DFT results

Compound; Space group; Method; Result
Br2 Ni1 S6; P-1; r²SCAN+rVV10; volume 23 Å3/atom
bismuth(III) chloride; P-31m; r²SCAN+rVV10 shifted to the HSE06 gap; "direct absorption onset at α = 1 μm⁻¹ 4.10 eV; theoretical onset–gap separation (E_onset − E_gap) 0.17 eV; direct absorption onset at α = 10 μm⁻¹ 4.46 eV; direct absorption coefficient at 589 nm 0.00 per μm; limiting efficiency of a 0.5-micrometre-thick solar cell based on the direct absorption spectrum 0.0 %"
V6Fe5Ru intermetallic; Immm; r²SCAN; "electron occupation of the 3d subshell per vanadium atom 3.9; centroid of the occupied V 3d PDOS (E_F = 0) -2.36 eV; electron occupation of the 3d subshell per iron atom 6.7; centroid of the occupied Fe 3d PDOS (E_F = 0) -2.93 eV; electron occupation of the 4d subshell per ruthenium atom 7.3; centroid of the occupied Ru 4d PDOS (E_F = 0) -3.63 eV"
lutetium cobalt boride Lu2CoB6; Pbam; r²SCAN; bulk modulus B_0 195 GPa